Calculated properties

Crystal, Theory, Remark, Result
single vanadium atom on the (111) face of aluminum, transition-state theory on RPBE with r2SCAN+rVV10's prefactor, the same calculation in r2SCAN+rVV10 missed its lab check on barriers, jump rate per path along the easiest diffusion direction at 25 °C 1e+11 s⁻¹
a single Ge adatom on monolayer 1T-PtS2, transition-state theory on rev-vdW-DF2 with r2SCAN+rVV10's prefactor, the same calculation in r2SCAN+rVV10 missed its lab check on barriers, jump rate per path along the easiest diffusion direction at 25 °C 2.4e+10 s⁻¹; jump rate per path along the easiest diffusion direction at 100 °C 5.9e+10 s⁻¹
"single O adatom on bare CoSi2(111), ending in a Si-Co-Si trilayer", transition-state theory on rev-vdW-DF2 with r2SCAN+rVV10's prefactor, the same calculation in r2SCAN+rVV10 missed its lab check on barriers, jump rate per path along the easiest diffusion direction at 25 °C 9500 s⁻¹; jump rate per path along the easiest diffusion direction at 100 °C 620000 s⁻¹; jump rate per path along the easiest diffusion direction at 250 °C 7.4e+07 s⁻¹; jump rate per path along the easiest diffusion direction at 400 °C 1e+09 s⁻¹
single niobium atom on the (111) face of platinum, transition-state theory on r2SCAN+rVV10, this method missed its lab check on barriers; the program warned about an electronic state, jump rate per path along the easiest diffusion direction at 25 °C 1.3e+08 s⁻¹; jump rate per path along the easiest diffusion direction at 100 °C 1e+09 s⁻¹; jump rate per path along the easiest diffusion direction at 250 °C 1.1e+10 s⁻¹; jump rate per path along the easiest diffusion direction at 400 °C 4.2e+10 s⁻¹
"adsorbed Cu monomer on compressively strained Au(111) (1.5%, biaxial)", transition-state theory on r2SCAN+rVV10, "not checked against measurements; only a scale, as the barrier is under 3 kT", jump rate per path along the easiest diffusion direction at 250 °C 2.2e+11 s⁻¹; jump rate per path along the easiest diffusion direction at 400 °C 3.8e+11 s⁻¹
single adatom of Ga on a one-layer-thick MoS2 sheet, transition-state theory on rev-vdW-DF2 with r2SCAN+rVV10's prefactor, "the same calculation in r2SCAN+rVV10 missed its lab check on barriers; the program warned about an electronic state; only a scale, as the barrier is under 3 kT", jump rate per path along the easiest diffusion direction at 250 °C 5e+11 s⁻¹; jump rate per path along the easiest diffusion direction at 400 °C 8.6e+11 s⁻¹
single antimony adatom on the clean (100) surface of silicon with a p(2×2) buckled-dimer reconstruction, transition-state theory on HSE06//r2SCAN+rVV10 with r2SCAN+rVV10's prefactor, "the same calculation in r2SCAN+rVV10 missed its lab check on barriers; the adatom is metastable, as it's lower once it enters or rearranges the surface", jump rate per path along the easiest diffusion direction at 25 °C 130 s⁻¹; jump rate per path along the easiest diffusion direction at 100 °C 14000 s⁻¹; jump rate per path along the easiest diffusion direction at 250 °C 3e+06 s⁻¹; jump rate per path along the easiest diffusion direction at 400 °C 5.8e+07 s⁻¹
individual ruthenium adatom on the surface of monolayer 1T-PtSe2, transition-state theory on PBEsol, "the same calculation in r2SCAN+rVV10 missed its lab check on barriers; the prefactor is assumed, and may be tenfold off", jump rate per path along the easiest diffusion direction at 25 °C 0.0014 s⁻¹; jump rate per path along the easiest diffusion direction at 100 °C 2.5 s⁻¹; jump rate per path along the easiest diffusion direction at 250 °C 13000 s⁻¹; jump rate per path along the easiest diffusion direction at 400 °C 1.7e+06 s⁻¹
a single Co adatom on one layer of pseudomorphic Pd on Cu(100), transition-state theory on r2SCAN+rVV10, "not checked against measurements; a lower route may have been missed; the adatom is partly embedded, or the surface buckles under it; probably depends on the cell's size; the added element's arrangement is assumed; the prefactor is assumed, and may be tenfold off", jump rate per path along the easiest diffusion direction at 25 °C 1700 s⁻¹; jump rate per path along the easiest diffusion direction at 100 °C 180000 s⁻¹; jump rate per path along the easiest diffusion direction at 250 °C 3.8e+07 s⁻¹; jump rate per path along the easiest diffusion direction at 400 °C 8.1e+08 s⁻¹
single rhenium atom on the (100) face of iridium, transition-state theory on PBEsol with r2SCAN+rVV10's prefactor, the same calculation in r2SCAN+rVV10 missed its lab check on barriers, jump rate per path along the easiest diffusion direction at 25 °C 6.4e-16 s⁻¹; jump rate per path along the easiest diffusion direction at 100 °C 2.3e-10 s⁻¹; jump rate per path along the easiest diffusion direction at 250 °C 0.00049 s⁻¹; jump rate per path along the easiest diffusion direction at 400 °C 1.6 s⁻¹
single tantalum atom on the (110) face of niobium, transition-state theory on r2SCAN+rVV10, this method missed its lab check on barriers, jump rate per path along the easiest diffusion direction at 25 °C 140000 s⁻¹; jump rate per path along the easiest diffusion direction at 100 °C 3.6e+06 s⁻¹; jump rate per path along the easiest diffusion direction at 250 °C 1.4e+08 s⁻¹; jump rate per path along the easiest diffusion direction at 400 °C 1.1e+09 s⁻¹
lone Ti atom adsorbed on Co(0001) with both in-plane lattice constants expanded by 3%, transition-state theory on r2SCAN+rVV10 with RPBE's prefactor, "not checked against measurements; only a scale, as the barrier is under 3 kT", jump rate per path along the easiest diffusion direction at 400 °C 3e+11 s⁻¹
isolated Mo adatom on monolayer WSe2 under 1.5% biaxial tensile strain, transition-state theory on HSE06//r2SCAN+rVV10 with r2SCAN+rVV10's prefactor, "the same calculation in r2SCAN+rVV10 missed its lab check on barriers; only a scale, as the barrier is under 3 kT", jump rate per path along the easiest diffusion direction at 25 °C 4.2e+11 s⁻¹; jump rate per path along the easiest diffusion direction at 100 °C 5.5e+11 s⁻¹; jump rate per path along the easiest diffusion direction at 250 °C 7.5e+11 s⁻¹; jump rate per path along the easiest diffusion direction at 400 °C 8.9e+11 s⁻¹
single cobalt atom on the (10-10) face of ruthenium, transition-state theory on RPBE with PBEsol's prefactor, the same calculation in r2SCAN+rVV10 missed its lab check on barriers; the slab's magnetism may be an artefact, jump rate per path along the easiest diffusion direction at 25 °C 4.9e+06 s⁻¹; jump rate per path along the easiest diffusion direction at 100 °C 8.6e+07 s⁻¹; jump rate per path along the easiest diffusion direction at 250 °C 2.3e+09 s⁻¹; jump rate per path along the easiest diffusion direction at 400 °C 1.4e+10 s⁻¹
a single F adatom on Mg(0001), transition-state theory on RPBE with r2SCAN+rVV10's prefactor, the same calculation in r2SCAN+rVV10 missed its lab check on barriers, jump rate per path along the easiest diffusion direction at 25 °C 4.4e+09 s⁻¹; jump rate per path along the easiest diffusion direction at 100 °C 1.7e+10 s⁻¹; jump rate per path along the easiest diffusion direction at 250 °C 8.3e+10 s⁻¹
"Os/θ-TaN(0001) (single adatom, clean Ta-terminated surface)", transition-state theory on RPBE with rev-vdW-DF2's prefactor, the same calculation in r2SCAN+rVV10 missed its lab check on barriers, jump rate per path along the easiest diffusion direction at 25 °C 12000 s⁻¹; jump rate per path along the easiest diffusion direction at 100 °C 550000 s⁻¹; jump rate per path along the easiest diffusion direction at 250 °C 4.2e+07 s⁻¹; jump rate per path along the easiest diffusion direction at 400 °C 4.7e+08 s⁻¹
a single Hf adatom on Ag(111), transition-state theory on r2SCAN+rVV10, "this method missed its lab check on barriers; functionals disagree on its spin; the prefactor is assumed, and may be tenfold off; only a scale, as the barrier is under 3 kT", jump rate per path along the easiest diffusion direction at 25 °C 4e+12 s⁻¹; jump rate per path along the easiest diffusion direction at 100 °C 5.5e+12 s⁻¹; jump rate per path along the easiest diffusion direction at 250 °C 8.5e+12 s⁻¹; jump rate per path along the easiest diffusion direction at 400 °C 1.2e+13 s⁻¹
a single Cl adatom on Rh(111), transition-state theory on r2SCAN+rVV10 with PBEsol's prefactor, this method missed its lab check on barriers; the slab's magnetism may be an artefact, jump rate per path along the easiest diffusion direction at 25 °C 7.6e+09 s⁻¹; jump rate per path along the easiest diffusion direction at 100 °C 2.6e+10 s⁻¹; jump rate per path along the easiest diffusion direction at 250 °C 1.1e+11 s⁻¹
"a single Zr adatom on TiN(111), with a full layer of NH in the places of the next N", transition-state theory on r2SCAN+rVV10, "this method missed its lab check on barriers; the adatom is metastable, as it's lower once it enters or rearranges the surface; it has partly or wholly broken a bond of the surface; an idealized termination", jump rate per path along the easiest diffusion direction at 25 °C 1.4e-10 s⁻¹; jump rate per path along the easiest diffusion direction at 100 °C 5e-06 s⁻¹; jump rate per path along the easiest diffusion direction at 250 °C 0.78 s⁻¹; jump rate per path along the easiest diffusion direction at 400 °C 600 s⁻¹
a single Sb adatom on Re(0001), transition-state theory on r2SCAN+rVV10, this method missed its lab check on barriers, jump rate per path along the easiest diffusion direction at 25 °C 4.9e+09 s⁻¹; jump rate per path along the easiest diffusion direction at 100 °C 1.5e+10 s⁻¹; jump rate per path along the easiest diffusion direction at 250 °C 5.6e+10 s⁻¹
lone Ir atom adsorbed on Ni(111) with both in-plane lattice constants expanded by 1.5%, transition-state theory on r2SCAN+rVV10 with RPBE's prefactor, not checked against measurements, jump rate per path along the easiest diffusion direction at 25 °C 9.1e+10 s⁻¹
one adsorbed Co atom on the bare (100) surface of TaC, transition-state theory on RPBE with r2SCAN+rVV10's prefactor, "the same calculation in r2SCAN+rVV10 missed its lab check on barriers; functionals disagree on its spin; only a scale, as the barrier is under 3 kT", jump rate per path along the easiest diffusion direction at 250 °C 4.6e+10 s⁻¹; jump rate per path along the easiest diffusion direction at 400 °C 9e+10 s⁻¹
single nickel atom on the (100) face of palladium, transition-state theory on RPBE with PBEsol's prefactor, the same calculation in r2SCAN+rVV10 missed its lab check on barriers; the slab's magnetism may be an artefact, jump rate per path along the easiest diffusion direction at 25 °C 0.043 s⁻¹; jump rate per path along the easiest diffusion direction at 100 °C 27 s⁻¹; jump rate per path along the easiest diffusion direction at 250 °C 43000 s⁻¹; jump rate per path along the easiest diffusion direction at 400 °C 2.5e+06 s⁻¹
a single Sn adatom on bare MgO(100), transition-state theory on HSE06//r2SCAN+rVV10 with r2SCAN+rVV10's prefactor, the same calculation in r2SCAN+rVV10 missed its lab check on barriers; assumes that the spin changes freely along the path, jump rate per path along the easiest diffusion direction at 25 °C 0.59 s⁻¹; jump rate per path along the easiest diffusion direction at 100 °C 170 s⁻¹; jump rate per path along the easiest diffusion direction at 250 °C 110000 s⁻¹; jump rate per path along the easiest diffusion direction at 400 °C 4e+06 s⁻¹
one adsorbed Ga atom on the bare (110) surface of InP, transition-state theory on PBEsol with r2SCAN+rVV10's prefactor, the same calculation in r2SCAN+rVV10 missed its lab check on barriers, jump rate per path along the easiest diffusion direction at 25 °C 4.7e+06 s⁻¹; jump rate per path along the easiest diffusion direction at 100 °C 6.3e+07 s⁻¹; jump rate per path along the easiest diffusion direction at 250 °C 1.2e+09 s⁻¹; jump rate per path along the easiest diffusion direction at 400 °C 6.3e+09 s⁻¹
single zinc atom on the (0001) face of zirconium, transition-state theory on r2SCAN+rVV10 with PBEsol's prefactor, this method missed its lab check on barriers; the slab's magnetism may be an artefact, jump rate per path along the easiest diffusion direction at 25 °C 1e+09 s⁻¹; jump rate per path along the easiest diffusion direction at 100 °C 4.8e+09 s⁻¹; jump rate per path along the easiest diffusion direction at 250 °C 2.8e+10 s⁻¹; jump rate per path along the easiest diffusion direction at 400 °C 7.3e+10 s⁻¹
individual tantalum adatom on the surface of monolayer 1T-ZrS2, transition-state theory on rev-vdW-DF2 with r2SCAN+rVV10's prefactor, the same calculation in r2SCAN+rVV10 missed its lab check on barriers, jump rate per path along the easiest diffusion direction at 25 °C 0.00016 s⁻¹; jump rate per path along the easiest diffusion direction at 100 °C 0.32 s⁻¹; jump rate per path along the easiest diffusion direction at 250 °C 1900 s⁻¹; jump rate per path along the easiest diffusion direction at 400 °C 230000 s⁻¹
single gallium atom on the (110) face of tantalum, transition-state theory on RPBE with r2SCAN+rVV10's prefactor, the same calculation in r2SCAN+rVV10 missed its lab check on barriers, jump rate per path along the easiest diffusion direction at 25 °C 2.4e+07 s⁻¹; jump rate per path along the easiest diffusion direction at 100 °C 2.6e+08 s⁻¹; jump rate per path along the easiest diffusion direction at 250 °C 4.1e+09 s⁻¹; jump rate per path along the easiest diffusion direction at 400 °C 1.9e+10 s⁻¹
"single O_ad on clean NiSi(010) (standard Pnma setting, b shorter than a and c)", transition-state theory on RPBE with r2SCAN+rVV10's prefactor, "the same calculation in r2SCAN+rVV10 missed its lab check on barriers; probably depends on the cell's size; the thin slab distorts; the surface is metastable, as it has a lower form", jump rate per path along the easiest diffusion direction at 25 °C 0.016 s⁻¹; jump rate per path along the easiest diffusion direction at 100 °C 15 s⁻¹; jump rate per path along the easiest diffusion direction at 250 °C 36000 s⁻¹; jump rate per path along the easiest diffusion direction at 400 °C 2.7e+06 s⁻¹
"adsorbed W monomer on compressively strained Ti(0001) (3%, biaxial)", transition-state theory on RPBE, "not checked against measurements; functionals disagree on its spin; the clean slab's structure differs between functionals; the prefactor is assumed, and may be tenfold off", jump rate per path along the easiest diffusion direction at 25 °C 9e+09 s⁻¹; jump rate per path along the easiest diffusion direction at 100 °C 4.2e+10 s⁻¹; jump rate per path along the easiest diffusion direction at 250 °C 2.6e+11 s⁻¹
individual tungsten adatom on the surface of monolayer 1T-HfSe2, transition-state theory on HSE06//r2SCAN+rVV10, "the same calculation in r2SCAN+rVV10 missed its lab check on barriers; the prefactor is assumed, and may be tenfold off", jump rate per path along the easiest diffusion direction at 25 °C 4.2e-08 s⁻¹; jump rate per path along the easiest diffusion direction at 100 °C 0.00060 s⁻¹; jump rate per path along the easiest diffusion direction at 250 °C 35 s⁻¹; jump rate per path along the easiest diffusion direction at 400 °C 16000 s⁻¹
lone rhenium adatom on otherwise adsorbate-free β-Mo2N(001), transition-state theory on rev-vdW-DF2, "the same calculation in r2SCAN+rVV10 missed its lab check on barriers; the adatom is metastable, as it's lower once it enters or rearranges the surface; functionals disagree on its spin", jump rate per path along the easiest diffusion direction at 25 °C 5.9e-08 s⁻¹; jump rate per path along the easiest diffusion direction at 100 °C 0.00043 s⁻¹; jump rate per path along the easiest diffusion direction at 250 °C 11 s⁻¹; jump rate per path along the easiest diffusion direction at 400 °C 3100 s⁻¹